Calculated properties

crystal & space group & case & method & zero-frequency IPA refractive index n(0) & static birefringence Δn (IPA) \\
\hline
BiCa$_2$Cl & R-3m, rhombohedral & gap: HSE06, wavelength: 589, thickness: 500 & r2SCAN+rVV10 with independent particles and HSE06's gap, at long wavelengths & 2.67 & 0.049 \\